First-principles data

- Al1 Mg1 Zr6 (P4/mmm): PET-OMat-S (machine-learned potential) V/N 22 Å³ per atom
- Au2 O5 Sc2 Se2 Sr3 (I4/mmm): DFT-r2SCAN V/N 17 Å³ per atom